First-principles data

r2SCAN+rVV10 gives a (11-1)-oriented Pt5B2 surface (C2/c, monoclinic) a work function of 5.5 eV. r²SCAN predicts that the (110) surface of RuIn2 (Fm-3m) has a work function of 4.3 eV. r2SCAN+rVV10 gives the (001) surface of Hf4GaP (P4/mcc) a work function of 4.4 eV. r²SCAN gives the (111) surface of Ca2Rh3Si5 (C2/c) a work function of 3.9 eV. r²SCAN gives a (210)-oriented UMoSi surface (Pnma, orthorhombic) a work function of 4.0 eV. r²SCAN gives a (110)-oriented MnCo2Ga8 surface (Cmmm, orthorhombic) a work function of 4.4 eV. r²SCAN predicts that a (110)-oriented Ba3Sn5 surface (Cmcm, orthorhombic) has a work function of 2.9 eV. GGA-PBEsol predicts that the (101) surface of HfIrGe (Pnma) has a work function of 4.0 eV. r²SCAN gives a (101)-oriented Nb4CrSi3 surface (I4/mcm, tetragonal) a work function of 4.0 eV. r²SCAN gives a (041)-oriented TaWB surface (Cmcm, orthorhombic) a work function of 5.1 eV. r²SCAN predicts that the (1-31) surface of ScTi7Ta8C16 (P-1) has a work function of 3.7 eV. r²SCAN gives a (211)-oriented Zr2Be2In surface (P4/mbm, tetragonal) a work function of 4.1 eV. r2SCAN+rVV10 predicts that the (023) surface of Sc4HgS2 (Cmcm) has a work function of 3.3 eV. r²SCAN predicts that a (211)-oriented NiIr8 surface (I4/mmm, tetragonal) (no spin) has a work function of 5.0 eV. r²SCAN predicts that a (101)-oriented HfZrSb surface (Pnma, orthorhombic) has a work function of 3.8 eV. r²SCAN gives a (21-30)-oriented PdTl surface (P6_3/mmc, hexagonal) a work function of 4.0 eV.